We ran rev-vdW-DF2//r²SCAN+rVV10 on the reaction ZrI3* + F* + SiI4(g) → ZrI4* + SiFI3(g) at the added Zr atom (originally bonded to 6 F) on β-ZrF4(100) with one added ZrF4 unit (surface unit cell of 1.54 nm²) (remark: not checked against measurements) and found that its reaction energy of the ligand uptake step is 0.28 eV.